{"formula": "intermetallic Sc₂HfIr₉", "sg": "P4/mmm, No. 123", "case": "Oᵢ⁰ center, 24 atoms per supercell", "xc": "GGA-PBEsol", "mean density of states in a window of roughly ±0.4 eV centred on E_F [states/eV per atom]": 0.751}